Simulation summary

At the r2SCAN+rVV10 level, AlN in the flat-layer P6_3/mmc-type hexagonal structure (planarity imposed), cation sites 6.25% occupied by Zr and 2.08% vacant for charge neutrality (-1% biaxial strain relative to the wurtzite phase's (0001) plane, one Al44Zr3N48 SQS cell) shows a crystal volume per cation-sublattice site of 18.94 Å^3, an axial ratio c/a of 1.444 and a mean in-plane stress (tensile positive) of -35.2 GPa.